Within r²SCAN+D3(BJ), a two-dimensional crystal of AlAsSiS (P3m1) (2 ML) (remark: doubtful) is found to have an electron affinity of 4.6 eV.
A Zn-for-Al substitution (Zn$_\text{Al}$) (6-fold site) in a sheet of Al$_{2}$S$_{3}$ (substitution level 1/8) was studied in EV93 (remark: doubtful), where its electron affinity equals 6.2 eV.
Within HISS, a sheet of WMoSSe3 (P21/m) (4 layers) is found to have an electron affinity of 3.7 eV.
Within r²SCAN+rVV10, the (100) facet of Cd$_{3}$Zn$_{2}$Se$_{2}$Te$_{3}$ (Imm2) (8.7 Å thick layer) is found to have an electron affinity of 3.8 eV.
The (010) facet of BaSr$_{4}$O$_{5}$ (C2/m) (7.3 Å thick layer) was studied in DFT (r2SCAN), where its electron affinity equals 0.9 eV.
hexagonal CsMgBr₃(101̄0) surface (P6₃/mmc) (film thickness 19.6 Å) was studied in hybrid DFT (HSE06), where its electron affinity equals 1.2 eV.
The (11-20) facet of RbCdIrCl$_{6}$ (P312) (13.0 Å thick layer) was studied in hybrid DFT (HSE06), where its electron affinity equals 4.7 eV.
Within DFT (r2SCAN), the (010) facet of CaYCuTe$_{3}$ (P2$_{1}$/m) (8.4 Å thick layer) is found to have an electron affinity of 3.3 eV.